Calculated properties

[HSE06+D3] Sb2SSe2 in R3m, ultrathin sheet, thickness of 3 layers: average electron effective mass = 0.13 m₀
[HSE06] B4P2AsSb in R3m: average electron effective mass = 0.31 m₀
[mBEEF] LuYS3 in Cmcm: average electron effective mass = 0.57 m₀
[BEEF-vdW] arsenic trioxide in C2, ultrathin sheet, thickness of 3 layers: average electron effective mass = 1.80 m₀
[TM] Al2InScN4 in C2/m: average electron effective mass = 0.57 m₀
[PBEsol] Hg6Mg4Te3S5Se2 in C2 (remark: doubtful: the gap is so narrow that the bands may be inverted): average electron effective mass = 0.05 m₀
[r²SCAN+D4] In2Ga2Se5Te in Cm: average electron effective mass = 0.14 m₀
[r2SCAN] PtCs2I2Br2 in Pmm2: average electron effective mass = 0.80 m₀
[PBEsol] ordered In0.2Ga0.8P in R3m: average electron effective mass = 0.14 m₀
[r2SCAN] In4CuLiAsPS4 in Pmn2_1: average electron effective mass = 0.10 m₀
[r2SCAN] Al3BAs2P2 in Cm: average electron effective mass = 0.35 m₀
[HSE06+D3(BJ)] Bi2Sb2S3Te3 in Pm: average electron effective mass = 0.18 m₀
[PBEsol] Li3PS2O2 in Fmm2: average electron effective mass = 0.64 m₀
[LDA] Ag2GaAlO4 in I-4 (remark: doubtful: the gap is so narrow that the bands may be inverted): average electron effective mass = 0.24 m₀
[r²SCAN+SOC] AlInBP3 in Pmn2_1: average electron effective mass = 0.37 m₀
[HSE06+D3] Sc2S2BrI in Pmm2, ultrathin sheet, thickness of 2 layers (remark: doubtful): average electron effective mass = 0.91 m₀
[HSE06] TlLaSSe in R3m: average electron effective mass = 0.86 m₀
[PBEsol] CdPb4S5 in Immm: average electron effective mass = 0.19 m₀
[r²SCAN+rVV10] Mg2Al2S3Te2 in P-3m1: average electron effective mass = 0.34 m₀
[r²SCAN+rVV10] SrNiH6 in R-3m: average electron effective mass = 0.44 m₀
[LDA] ZnLiCl3 in Cmc2_1, ultrathin sheet, 1 monolayer: average electron effective mass = 0.51 m₀
[PBEsol] Sn4Ir4Ti4Li3Na in P-43m: average electron effective mass = 0.82 m₀
[OFR2] RaI4 in P-1 (remark: doubtful): average electron effective mass = 0.60 m₀
[r2SCAN] SnPbK2GeSe4 in Cm: average electron effective mass = 0.35 m₀
[MS1] TaTlF6 in R-3m (remark: doubtful): average electron effective mass = 2.43 m₀
[r2SCAN] W2SO5 in P4mm (remark: doubtful): average electron effective mass = 0.31 m₀
[r2SCAN] Zn3Be3Si5GeAs12 in P1 (remark: doubtful): average electron effective mass = 0.60 m₀
[LDA] SnGe2Se2Te in Cmc2_1: average electron effective mass = 0.27 m₀
[optB88-vdW] InRbP in C2/m: average electron effective mass = 0.32 m₀
[vdW-DF2] Al7P4Sb2As in P1 (remark: doubtful): average electron effective mass = 0.37 m₀
[PBEsol] Ga4InP3As2 in Imm2: average electron effective mass = 0.06 m₀
[HISS] BaBi2O4 in R-3m, sheet, 3 layers: average electron effective mass = 1.29 m₀